Sc2Ga2As3N [I4/mmm, tetragonal], on the lattice of Sc2In2As3N; GGA-PBEsol; mean distance to the nearest neighbour: 2.416 Å; mean distance from the Ga site to its first shell of neighbours: 2.003 Å
In8Te3Se3S2 [P3m1], +3% shear strain between [1-100] and [0001]; PBE+D3(BJ); mean distance to the nearest neighbour: 2.701 Å; shortest distance from S to its first shell of neighbours: 2.589 Å; longest distance from S to its first shell of neighbours: 2.595 Å
Sc6InN7 [R-3m], +2.25% uniaxial strain along [11-20], other dimensions held; GGA-PBE; mean distance to the nearest neighbour: 2.266 Å; shortest distance from Sc to its first shell of neighbours: 2.248 Å; longest distance from Sc to its first shell of neighbours: 2.301 Å
MgIn2O4 [I4/mmm], on the lattice of MgLa2O4; GGA-PBE; mean distance to the nearest neighbour: 2.047 Å; mean distance from the In site to its 9 nearest neighbours: 2.672 Å
BaSrHf2O6 [I-42m, tetragonal], +2% biaxial strain in the (110) plane, other dimensions held; GGA-PBE; mean distance to the nearest neighbour: 2.252 Å; shortest distance from Hf to its first shell of neighbours: 2.099 Å; longest distance from Hf to its first shell of neighbours: 2.150 Å
Ge2Ga2Te5 [P-3m1], on the lattice of Ge2Sb2Te5; rVV10; mean distance to the nearest neighbour: 2.935 Å; mean distance from the Ga site to its 6 nearest neighbours: 3.056 Å
ZrMoSe4, sheet; GGA-PBEsol; mean distance to the nearest neighbour: 2.578 Å; height between the outermost atoms: 3.376 Å; lattice constant a: 3.479 Å; lattice constant b: 6.000 Å; mean distance from the Mo site to its 6 nearest neighbours: 2.565 Å
Ti2Pt2GeSi [Pmn21, orthorhombic], +1% uniaxial strain along [010], other dimensions held; r2SCAN meta-GGA; mean distance to the nearest neighbour: 2.500 Å; shortest distance from Ti to its first shell of neighbours: 2.653 Å; longest distance from Ti to its first shell of neighbours: 3.448 Å
bismuth(III) iodide (BiI3), two-dimensional structure; GGA-PBE; mean distance to the nearest neighbour: 3.120 Å; height between the outermost atoms: 3.645 Å; lattice constant a: 7.828 Å; mean distance from the Bi site to its 6 nearest neighbours: 3.120 Å
HfZrTi2O8 [Pmmm], +2% biaxial strain in the (001) plane, other dimensions held; GGA-PBE; mean distance to the nearest neighbour: 2.048 Å; shortest distance from O to its first shell of neighbours: 2.031 Å; longest distance from O to its first shell of neighbours: 2.174 Å
copper monoxide (CuO) [P42/mmc, tetragonal], +2% uniaxial strain along [110], other dimensions held; GGA-PBE; mean distance to the nearest neighbour: 1.969 Å; shortest distance from O to its first shell of neighbours: 1.969 Å; longest distance from O to its first shell of neighbours: 1.969 Å
NbMoCN [P3m1], +2.4% biaxial strain in the (0001) plane, other dimensions held; GGA-PBE; mean distance to the nearest neighbour: 2.232 Å; shortest distance from Mo to its first shell of neighbours: 2.210 Å; longest distance from Mo to its first shell of neighbours: 2.276 Å